{"formula": "ordered Cs₀.₂₅Rb₀.₇₅Au (11-20)", "sg": "R-3m", "case": "11.5 Å thick film", "xc": "HISS", "ionization potential (IP) [eV]": 3.63}
{"formula": "MnSe", "sg": "Amm2", "case": "Sb incorporated on the Se sublattice (5-fold site), 1 in every 12 substituted", "xc": "r2SCAN+rVV10", "net magnetic moment of the simulation cell (spin only) [μB]": 0.938, "maximum local spin moment [μB]": 4.333}
{"formula": "CoPt₈ (100)", "sg": "I4/mmm", "case": "16.5 Å thick film", "xc": "vdW-DF2", "remark": "doubtful: it includes the strain energy of another functional's geometry", "surface energy γ [J/m²]": 1.27}
{"formula": "Y₄BSe₂S", "sg": "Cmmm", "xc": "DFT (r2SCAN)", "transverse acoustic velocity vT in polycrystalline form [km/s]": 3.287, "ΘD (elastic) [K]": 383.8}
{"formula": "La4Ag2O", "sg": "I4/mmm", "xc": "WC", "D(E) averaged from about 0.2 eV below to about 0.2 eV above EF [states/eV per atom]": 0.855}
{"formula": "ordered Ga₀.₂Al₀.₈As₀.₆Sb₀.₄", "sg": "I-4m2", "case": "Sn incorporated on the Al sublattice (site 1 of 2), 1 in every 20 substituted", "xc": "SevenNet-0 (machine-learned potential)", "energy of substitution [eV]": 0.72}
{"formula": "FrLuS2", "sg": "R-3m", "case": "(11-20) surface, 6.0 Å film", "xc": "DFT (r2SCAN)", "ionization potential (IP) [eV]": 3.93}
{"formula": "Ca₂LaRh", "sg": "Cmcm", "xc": "DFT (PBEsol)", "heat of formation [eV/atom]": -0.36}
{"formula": "Zr₅Al₃N", "sg": "P6₃/mcm", "case": "Ge incorporated on the Al sublattice, 1 in every 12 substituted", "xc": "DFT (r2SCAN)", "D(E) averaged from about 0.4 eV below to about 0.4 eV above EF [states/eV per atom]": 0.633}
{"formula": "filled beta-Mn-type Mo₃Ni₂N", "xc": "r2SCAN+rVV10", "remark": "doubtful: the average over energy may be far from the value at the Fermi level itself, and can even change the other way", "D(E) averaged from about 0.4 eV below to about 0.4 eV above EF [states/eV per atom]": 0.604}
{"formula": "SnSi₄CGe₄", "sg": "I-4m2", "xc": "GFN1-xTB (tight binding)", "D(E) averaged from about 0.4 eV below to about 0.4 eV above EF [states/eV per atom]": 0.094}
{"formula": "MgHgS2", "sg": "Pmc21", "case": "(010) surface, 7.0 Å film", "xc": "vdW-DF", "calculated energy gap [eV]": 2.07}